Calculated properties

Within DFT (r2SCAN), CaPdSi in Imm2 is found to have a volume of 19.0 Å³/atom.
Within r²SCAN+U, Na3V(CO3)(PO4) in P2_1/m is found to have a volume of 11.8 Å³/atom.
Within DFT (r2SCAN), La2MnVS6 in P2_1/c is found to have a volume of 21.1 Å³/atom.
BaMgS2 in P4/nmm was studied in r²SCAN+rVV10, where its volume equals 25.4 Å³/atom.
Within DFT (r2SCAN), K3ClF6 in P2_1/c is found to have a volume of 18.6 Å³/atom.
MnIn2SeS3 in P1 was studied in r²SCAN+rVV10, where its volume equals 25.3 Å³/atom.
Within DFT (r2SCAN), Ba3Pd4In2 in C2/m is found to have a volume of 27.4 Å³/atom.
Ag(BF4)Cl in P4/nmm was studied in DFT (r2SCAN), where its volume equals 16.1 Å³/atom.